Simulation summary

the gas-phase ligand exchange Co(CH2CHCH2)(CO)3 + SiH2Cl2 → CoCl(CO)3 + SiH2ClCH2CHCH2 was studied in transition-state theory with Eckart tunneling on ωB97M-V//ωB97X-D3(BJ) (remark: not checked against measurements; needs a change of spin, so may be far slower), where its common logarithm of the limiting high-pressure second-order rate constant in cm³/(molecule·s) at 100 °C via the triplet pathway equals -28.9, its common logarithm of the limiting high-pressure second-order rate constant in cm³/(molecule·s) at 200 °C via the triplet pathway equals -25.6, its common logarithm of the limiting high-pressure second-order rate constant in cm³/(molecule·s) at 300 °C via the triplet pathway equals -23.4 and its common logarithm of the limiting high-pressure second-order rate constant in cm³/(molecule·s) at 400 °C via the triplet pathway equals -21.9.
An O atom (bonded to 3 In and 1 Zn; 3.43 Å from the defect) at an O vacancy holding one H (charge +1; as H on metal; the missing O was bonded to 2 In and 1 Zn; nearest metals In at 2.0 Å, Zn at 2.1 Å, In at 2.1 Å, Ga at 3.5 Å and In at 3.5 Å) in a-In–Ga–Zn–O with cation ratio In:Ga:Zn = 4:2:3 was studied in HSE06 on r²SCAN geometries (remark: such values missed their lab check; a learned potential made the glass), where its C_Q(¹⁷O) equals 2.41 MHz.
Within DFT-HSE06, an O vacancy near the interface of Al2O3 on Al0.25Ga0.75N(0001) (0.8 Å into the amorphous Al2O3 from interface 1, the Ga face, (0001), of Al0.25Ga0.75N against Al2O3, at a site bonded to 2 Al + 1 Ga) (remark: one site in one model) is found to have a net spin polarization N↑ − N↓ in charge state +1 of 1 μ_B, a minimum cross-vacancy Al-Ga distance, q = +1 of 3.27 angstrom and a maximum Hirshfeld spin moment on a single atom (Ga), charge state +1 of 0.36 μ_B.
Ni_6 on ML 1T-HfS2 (minimum-energy configuration found, non-reacted with the surface) was studied in DFT-PBEsol (remark: the same calculation in r2SCAN+rVV10 missed its lab check; a larger cell may hold a lower, longer shape; rests on an intact structure that is metastable against reacting with the surface; the flat form isn't level), where its average adatom–adatom binding energy per atom of the cluster, isolated-adatom reference (positive = attractive) equals -0.48 eV, its detachment energy of one atom to an isolated adatom equals -0.81 eV, its formation energy per atom relative to the bulk metal equals 0.69 eV, its mean adsorption energy per atom relative to free atoms (positive = exothermic) equals 4.77 eV, its E_4 + E_2 − EN (adsorbed clusters, N the total number of atoms) equals -0.36 eV and its E_3 + E_3 − EN (adsorbed clusters, N the total number of atoms) equals -0.68 eV.
the reactant complex of the gas-phase abstraction Ru(EtCp)(dmpd) + OH → Ru(CH3C(CH2)CHC(CH2)CH2)(EtCp) + H2O (doublet; dmpd: 2,4-dimethylpentadienyl) was studied in ωB97M-V//ωB97X-D3(BJ) (remark: not checked against measurements), where its 298 K enthalpy referenced to the isolated reactants equals -102.9 kJ/mol.
Within r²SCAN molecular dynamics, one impact of a neutral 35 eV Ar atom on clean (110)-oriented tungsten surface (normally incident on a substrate at 0 K, aimed 0.1 Å off the outermost tungsten atom, along a line 0.10 Å from top-layer tungsten and 1.48 Å from tungsten 2.1 Å beneath the top, depths from the outermost substrate atom, negative on the vacuum side) (remark: one trajectory, not a mean) is found to have a slab kinetic energy at 1 fs of 0.00 eV, a slab kinetic energy at 6 fs of 0.00 eV, a slab kinetic energy at 11 fs of 0.00 eV, a slab kinetic energy at 16 fs of 0.00 eV, a slab kinetic energy at 21.3 fs of 0.15 eV and a slab kinetic energy at 26.1 fs of 5.52 eV.
dissociative electron ionisation of isolated RuH2(PF3)2 (products: RuH2(PF3), PF3⁺, 2 e⁻) was studied in ωB97M-V//ωB97X-D3(BJ) (remark: not checked against measurements), where its minimum energy thermochemically required for the reaction at 0 K equals 13.02 eV.
The non-close-packed step running along [11-2] on the (111) surface of nickel silicide (NiSi2) (C1 (fluorite) structure, non-reconstructed stepped (021) surface, whole Si-Ni-Si sandwich outermost, one-layer steps between 3.8 Å terraces, energetically most favourable edge in PBEsol halfway between the chemical potential limits, edge coordination down to 6 at Si, surplus of 1 Si per step period over crystal and terraces) was studied in DFT-PBEsol, where its E_step(unrelaxed) − E_step(relaxed) per step period equals 300 meV, its excess broken bonds over the flat terrace per repeat unit of the step edge (bond length ≤ 2.80 Å) equals 4, its translational period parallel to the ledge equals 6.60 angstrom and its step height h equals 3.11 angstrom.
Within optB88-vdW//r²SCAN+rVV10, the reaction [C2H3O2]* + Ru(EtCp)(dmpd) → dmpd* + [C2H3O2]Ru(EtCp)* (Ru(EtCp)(dmpd) = (2,4-dimethylpentadienyl)(ethylcyclopentadienyl)ruthenium) at a full inhibitor layer of acetic acid (bound by AcOH → C2H3O2* + ½ H2; 7.6 per nm²), less one molecule per cell, on bare Ru(0001) (1.57 nm² cell) (remark: not checked against measurements; from a constrained structure, not a true saddle) is found to have a ΔETS (vs. separated reactants) of 4.12 eV and a ΔE‡ (from the adsorbed state) of 4.84 eV.
A Zn atom (bonded to 5 O; 3.29 Å from the defect) at an O vacancy holding one H (charge +1; as H on metal; the missing O was bonded to 1 Ga and 3 Zn; nearest metals Zn at 1.8 Å, Zn at 1.9 Å, Zn at 2.3 Å, Ga at 2.8 Å and Zn at 3.3 Å) in a-In–Ga–Zn–O with cation ratio In:Ga:Zn = 1:3:6 was studied in DFT-r2SCAN (remark: not checked against measurements; a learned potential made the glass; without the cell's charged background, about 0.2 eV higher per unit of positive charge; with the core hole its sign may differ), where its initial-state contribution to the Zn 1s binding energy shift from the average over Zn atoms in the defect-free film equals -0.01 eV and its defect-induced initial-state shift in the Zn 1s binding energy of the same atom equals 0.07 eV.
near-interface regular oxygen atom, a-HfO2 on a-InGaZnO4 (2.0 Å into the amorphous InGaZnO4 from interface 2, total charge +1, reaction: O-H → H on another O, sought towards the channel's middle) was studied in r²SCAN + harmonic transition-state theory (remark: one path at one site in one model; may include a change elsewhere in the stack; more than one step, with one saddle converged; only H's modes are counted; no tunnelling; not checked against measurements), where its forward H/D kinetic isotope effect at 125 °C equals 2.5, its forward H/D kinetic isotope effect at 400 °C equals 1.8, its kr,H/kr,D at 125 °C equals 3.4 and its kr,H/kr,D at 400 °C equals 2.2.
Within DFT-PBEsol, the La vacancy on the La termination of C15-phase Al2La(100) (ideal surface with the energetically preferred termination) (remark: not checked against measurements; this ideal face wouldn't be stable in equilibrium) is found to have an effective formation energy for the stoichiometric composition of the bulk at 300 °C, relative to that bulk of 0.09 eV.
As replacing Si in β-Si3N4 in P63/m, #176 (lowest-energy configuration for each charge state) was studied in DFT-r2SCAN (remark: not checked against measurements), where its minimum eigenvalue of the elastic dipole tensor P(q = +1), electron chemical potential at the VBM (positive for a defect that expands the host) equals 3.3 eV, its median eigenvalue of Pij for q = +1 and EF = Ev (positive = lattice expansion) equals 4.1 eV and its P_max(q = +1, EF = E_VBM), largest eigenvalue of the elastic dipole tensor (positive = expansion) equals 4.9 eV.
a free-standing (0001) film of 7 cation layers cut from wurtzite (P63mc) AlN (2×2 cell, with 3 × (OH⁻ added on the positive face and H⁺ added on the negative face) per 33 Å² cell) was studied in r²SCAN+rVV10 (remark: not checked against measurements), where its mean cation–anion bond length in cation layer 7 (numbered from the positively polarized face) equals 1.876 angstrom.
the gas-phase ligand exchange Cu(dmap)2 + SiH2Cl2 → Cu(dmap)Cl + SiH2ClOCH(CH2N(CH3)2)(CH3) (dmap: 1-dimethylamino-2-propoxide) was studied in r²SCAN-D4//ωB97X-D3(BJ) (remark: not checked against measurements), where its heat of reaction ΔH at 298 K equals -30.7 kJ/mol.
An O atom (bonded to 1 In and 2 Ga at 1.82 to 2.06 Å) in amorphous form of InGaZnO4 (pristine, quenched model 3) was studied in LAK on r²SCAN geometries (remark: such values missed their lab check; a learned potential made the glass), where its C_Q(¹⁷O) equals 4.22 MHz.
Intact adsorbed AlCl on bare (111)-oriented copper surface (surface coverage 1.14 nm⁻²) was studied in r²SCAN on r²SCAN+rVV10 geometries, where its adsorbate-modified work function equals 5.09 eV.
Within a collision-limit estimate on PBE0-D3(BJ), the gas-phase reaction NiCl2(C2H4) → NiCl2 + C2H4 (remark: not checked against measurements) is found to have an upper bound on log10(k∞/s⁻¹) at 200 °C of 9.7, an upper bound on log10(k∞/s⁻¹) at 300 °C of 10.8 and an upper bound on log10(k∞/s⁻¹) at 400 °C of 11.6.
Within DFT-PBEsol, the band of the Si-O stretch of OH bonded to Ru and Si (mixed with the motion of the slab's own bonds; bend of CH bonded to two C and Ru; one mode per cell) at the reacting site after the step O-H* + Ru(EtCp)(dmpd) → O-Ru(EtCp)* + Hdmpd (dmpd = 2,4-dimethylpentadienyl) on α-cristobalite SiO2(101) slab bearing 4.9 single silanols (≡Si-OH) per square nanometer of surface (1.6 nm² per periodic cell) (remark: not checked against measurements; the product may have lower forms; rough, from few k-points) is found to have a per-cell infrared absorption intensity summed over x and y in the surface plane of 98 km/mol.
The etch step NF3(g) → F (on 1 Mg) + NF2 (on 3 Mg and 1 O) (NF3 breaking its N-F bond) on bare (100)-oriented MgO substrate (A_cell = 1.41 nm²) was studied in RPBE//r²SCAN+rVV10 (remark: not checked against measurements), where its intrinsic activation barrier (referenced to the adsorbed reactants) equals 1.07 eV, its transition state energy ETS referenced to the free reactants equals 1.22 eV, its Ea (reverse) equals 1.37 eV and its overall energy barrier (largest rise from any state to a later one) equals 1.22 eV.
the reaction Ti(CH3)CpCl2* + H* → TiCpCl2* + CH4* on Al-terminated Al3Ti(110) was studied in rev-vdW-DF2 (remark: the barrier may be far too high, as the path may not begin at the reactant's lowest pose), where its Ti-C bond length in the transition state (breaking bond) equals 2.36 angstrom, its transition-state C–H distance for the bond being formed equals 1.52 angstrom, its ν‡ (magnitude of the imaginary frequency, fixed slab) equals 952 1/cm, its net Bader charge of the adsorbate at the transition state equals -1.18 e and its zero-point energy correction to the forward activation energy equals 0.07 eV.
The reaction Si-C + HF → Si-F + H-C of one molecule with one Si-C bond in amorphous SiBCN with 8 at.% H (Si28B24N54C8H10 model) (attack at Si with 2 N and 2 C nearest neighbors, breaking a typical 2.01 Å bond to C, which has 4 Si neighbors and bond angles of 91°, 115° and 117° with that bond) was studied in rev-vdW-DF2 on r²SCAN+rVV10 geometries (remark: the same calculation in r2SCAN+rVV10 missed its lab check on reaction energies; the glass is a bond-switching model; this glass's gap and easiest reactions may be those of defects; the molecule splits at another bond first), where its energy change on reaction, starting from the free gas and the gas-free glass (negative when favoured) equals 0.47 eV.
Within transition-state theory on ωB97M-V//r²SCAN+rVV10, the etch step (*Ge)(*Si)(*SiH)SiF + HF(g) + H2O(g) → (*Ge)(*Si)SiF2 + *SiH2 + H2O(g) (HF breaking the Si-Si dimer bond, with H2O as the proton's relay; Ge in place of one of the site's Si neighbours) on dimer-reconstructed Si(100)-(2×1) surface with each dimer atom capped by one H (1.18 nm² slab cell) (remark: r2SCAN+rVV10 missed its lab check on barriers) is found to have a log10 of the rate constant (s⁻¹) from the adsorbed state at 25 °C of -6.6, a log10 of the rate constant (s⁻¹) from the adsorbed state at 250 °C of 1.0 and a log10 of the rate constant (s⁻¹) from the adsorbed state at 600 °C of 4.9.
the CoCl2 + Si → CoCl + SiCl reaction with all species adsorbed on Co(0001) was studied in RPBE//rev-vdW-DF2 (remark: this method puts whole depositions too far uphill), where its ΔE_rxn (species adsorbed separately) equals -0.50 eV.
Within PBEsol + Boltzmann transport with electron-phonon scattering, CsCl-type YMg (remark: the same calculation in r2SCAN missed its lab check on Hall coefficients for a constant mean free path; may not be converged) is found to have an ordinary low-field Hall coefficient RH at 295 K (negative for electrons) of 0.003 ×10⁻¹⁰ m³/C.
Ta substituting for Ru at the Σ3 (112)[1-10] symmetric tilt grain boundary in RuAl with the CsCl structure (one solute per 0.87 nm² of boundary area) was studied in RPBE (remark: not checked against measurements), where its Rice-Wang ΔW_sep per solute, most favorable free-surface site on either side of the fracture (< 0 embrittling) equals -0.98 eV.
Within HSE06 on r²SCAN+rVV10 geometries, a polar o-phase (Pca21) Hf0.5Zr0.5O2 (110) film with 8 layers of metal ions and vacuum on both sides (P ∥ c, alt. Hf/Zr planes, O swapped for NH on both sides, 3 per side per 37 Å²) (remark: not checked against measurements; sensitive to the arrangement of H; the k-mesh can miss a band edge) is found to have an ionisation energy (mean of both faces) of 5.98 eV, a mean of the top- and bottom-surface EAs of 1.43 eV and a computed energy band gap (counting any surface states) of 4.56 eV.
Within PBEsol ΔSCF on r²SCAN+rVV10 geometries, a Hf atom (bonded to 4 I, and to O of the surface) of intact adsorbed HfI4 on hydroxylated m-HfO2(-111) with terminal and bridging OH coverages of 2.3 and 2.3 nm⁻² (surface coverage 0.76 nm⁻²) (remark: its lab check passed, but had no case like this; at best metastable, as a reacted form is lower; a bond of the surface opens; less sure for a transition metal in a compound) is found to have a binding energy offset of the hafnium 4f7/2 photoemission peak from the substrate's own peak of 0.77 eV.
Al(CH3)3 adsorbed on the Mo(110) surface precovered with 7.1 × 10^14 F atoms/cm² (slab cell with a surface area of 1.12 nm²) was studied in rev-vdW-DF2 (remark: the layer rearranges into a higher form than its reference, and a lower one may exist), where its nearest-neighbour Al_ads–Mo_surf distance equals 2.68 angstrom, its nearest-neighbour C_ads–Mo_surf distance equals 2.55 angstrom and its longest Al–C bond in the adsorbed species equals 2.02 angstrom.
Within HISS, interstitial O in a non-crystalline In-Ga-Zn mixed oxide (In:Ga:Zn = 2:1:3 by moles of metal) (site hosting a peroxo group at defect charge 0, one O having In neighbors at 2.09 and 2.19 Å, its partner In at 2.20 Å and Zn at 2.24 Å) (remark: a learned potential made the glass; not checked against measurements, and a related check on crystals missed; a single hole may be bound too weakly; one site in one model) is found to have a correlation energy U of -0.13 eV.
Within ωB97M-V without VV10//ωB97X-D3(BJ), gaseous NbH2 (name: niobium dihydride) is found to have a permanent dipole moment of 2.80 D.
The removal of one surface atom as GeBr4(g) on germanium (100) surface, initially bare with p(2×2) buckled dimers, after adsorption of 6.3 × 10¹⁴ HBr molecules/cm² (1.28 nm² slab cell) was studied in RPBE//r²SCAN+rVV10 (remark: not checked against measurements; a rebuilt layer, which a real surface needn't reach; an upper bound), where its minimum removal energy over the sites sampled, any ligands coming from the surface equals 1.95 eV.